Simulation summary

| Crystal | Symmetry | Theory | Result |
|---|---|---|---|
| orthorhombic YbBi2S4 | Pnma, no. 62 | DFT-r2SCAN | hole effective mass along b 36 m_0 |
| Sr5Ge2Te2 | Cmce | r²SCAN+rVV10 | c-axis hole mass m_h,c 0.56 m_0; hole effective mass along b 0.59 m_0 |
| monoclinic Sr2TeBrCl | C2/m, no. 12 | r²SCAN+rVV10 | hole effective mass along b 0.39 m_0; c-axis hole mass m_h,c 3.8 m_0 |
| orthorhombic SrGdCuTeS2 | Cmcm, no. 63 | r²SCAN+rVV10 | hole effective mass along a 0.23 m_0; c-axis hole mass m_h,c 1.2 m_0 |
| hexagonal GdDyH2Br4 | P-6m2, no. 187 | r²SCAN+rVV10 | hole effective mass in the ab plane 1.7 m_0; c-axis hole mass m_h,c 1.1 m_0 |
| tetragonal NaIn4I5 | I4/m, no. 87 | r²SCAN+rVV10 | hole effective mass in the ab plane 1.0 m_0; c-axis hole mass m_h,c 0.33 m_0 |
| monoclinic NaTl4Cl5 | C2/m, no. 12 | r²SCAN+rVV10 | hole effective mass along b 0.88 m_0; effective mass of holes at 20° to the c-axis 1.2 m_0; hole effective mass at 20 degrees from the direction perpendicular to the bc plane 2.8 m_0 |
| Na2SbBr5 | C2 | r²SCAN+rVV10 | hole effective mass along b 0.42 m_0; effective mass of holes at 7° to the c-axis 1.9 m_0; hole effective mass at 7 degrees from the direction perpendicular to the bc plane 5.0 m_0 |
| tetragonal Li2PbHfF8 | I-4, no. 82 | DFT-r2SCAN | hole effective mass in the ab plane 16 m_0; c-axis hole mass m_h,c 3.9 m_0 |
| orthorhombic Ca(NH3BH3)2(BH4)2 | Aea2, no. 41 | r²SCAN+rVV10 | hole effective mass along a 2.1 m_0; hole effective mass along b 4.9 m_0; c-axis hole mass m_h,c 6.7 m_0 |
| orthorhombic YCuSnS3 | Ama2, no. 40 | DFT-r2SCAN | hole effective mass along b 0.88 m_0; c-axis hole mass m_h,c 0.93 m_0; hole effective mass along a 3.8 m_0 |
| triclinic ordered Sr2FeW0.5Mo0.5O6 | P-1, no. 2 | r²SCAN+U | effective hole mass at 15 degrees from the direction perpendicular to the a–c plane 0.87 m_0; m_h at 12° to [100] 2.2 m_0 |
| triclinic Lu2Co(SO4)2(TeO3)2 | P-1, no. 2 | r²SCAN+U | m_h at 10° to [100] 4.3 m_0; effective mass of holes at 14° to the c-axis 19 m_0 |
| Zr2ON2 | P1 | DFT-r2SCAN | m_h* at 8° from [11−1] 1.7 m_0; m_h* at 2° from [1−10] 3.1 m_0; hole eff. mass (17° from ab-plane normal) 5.1 m_0 |
| orthorhombic Li2BaSbH | Cmcm, no. 63 | DFT-r2SCAN | c-axis hole mass m_h,c 0.18 m_0; hole effective mass along a 0.29 m_0; hole effective mass along b 2.6 m_0 |
| tetragonal CeYO2Te | I4mm, no. 107 | DFT-r2SCAN | hole effective mass in the ab plane 17 m_0; c-axis hole mass m_h,c 20 m_0 |
| trigonal SrGeRuO6 | P-31c, no. 163 | DFT-r2SCAN | hole effective mass in the ab plane 5.3 m_0; c-axis hole mass m_h,c 35 m_0 |
| orthorhombic YPS | Pnma, no. 62 | DFT-r2SCAN | hole effective mass along a 0.99 m_0; hole effective mass along b 1.1 m_0; c-axis hole mass m_h,c 1.6 m_0 |
| orthorhombic Sc(SeH)Se | Pmn2_1, no. 31 | r²SCAN+rVV10 | hole effective mass along a 0.22 m_0; c-axis hole mass m_h,c 0.58 m_0; hole effective mass along b 2.0 m_0 |
| monoclinic LiYAs2O7 | C2, no. 5 | DFT-r2SCAN | hole effective mass along b 2.8 m_0; hole eff. mass (7° from ab-plane normal) 3.7 m_0; m_h at 7° to [100] 9.9 m_0 |
| tetragonal CsTlSe | P4/nmm, no. 129 | r²SCAN+rVV10 | hole effective mass in the ab plane 1.0 m_0; c-axis hole mass m_h,c 9.5 m_0 |
| orthorhombic SrZrF6 | Cmme, no. 67 | DFT-r2SCAN | hole effective mass along a 2.3 m_0; c-axis hole mass m_h,c 4.8 m_0; hole effective mass along b 7.7 m_0 |
| trigonal NaRaCuF6 | P312, no. 149 | DFT-r2SCAN | hole effective mass in the ab plane 32 m_0 |
| SrBe2AsP | I4mm | DFT-r2SCAN | hole effective mass in the ab plane 0.27 m_0; c-axis hole mass m_h,c 1.7 m_0 |